{"formula": "(100) BaRhZn3 surface", "sg": "Imma, No. 74", "xc": "r2SCAN+rVV10", "surface energy γ [J/m2]": 1.06}
{"formula": "cubic double perovskite Sr2AlTaO6", "xc": "HISS", "calculated E_g (HISS) [eV]": 6.03, "calculated excess of the smallest direct bandgap over the fundamental bandgap at the HISS level [eV]": 0.00}
{"formula": "W2Si", "sg": "Fddd", "xc": "GGA-PBEsol", "enthalpy of formation [eV per atom]": -0.21}
{"formula": "ScMoB4", "sg": "Immm, No. 71", "xc": "r²SCAN", "mean atomic volume [Å³ per atom]": 9.1}